Simulation summary

Crystal & Space group & Case & Method & Remark & Isotropic hyperfine parameter a for zirconium-91 [MHz] \\
\hline
monoclinic zirconium(IV) oxide & #14 & Ge on the Zr site neighboring Ge on the Zr site, charge +1, spin 1/2, about Ci symmetry, nucleus: Zr with 7 O at 2.04 to 2.29 Å, 4.81 Å from the atom with the most spin, mean of 2 alike & r2SCAN on HSE06 geometries & the isotropic part is numerically unsure by about 3 MHz; the isotropic part lacks core polarization; in a test radical the isotropic part was over 25% off the all-electron value & 0.56 \\